DFT results

HSE06 run on Ta2MoN3(11-20) surface (P-6m2, #187), thickness t = 4.4 Å finished: calculated band gap = 0.0 eV
PBEsol run on Ta2RuNiSi2 (R3m, #160) finished: lowest optical phonon at the zone centre (negative if imaginary) = 106.5 cm⁻¹
r²SCAN run on Rh5Ni2 (I4/mmm, #139), v(Rh)^{0} (site 2 of 3), 35-site supercell finished: mean outward shift of the defect site's first shell of neighbours = -0.042 Å, largest shift of a host atom = 0.069 Å
PBEsol+DMFT run on wurtzite BeO (P6_3mc, #186), Ru(Be), 12.5% Ru doping finished: largest lasting moment of a d shell in the paramagnet = 0.000 μB, largest instantaneous moment of a d shell = 0.840 μB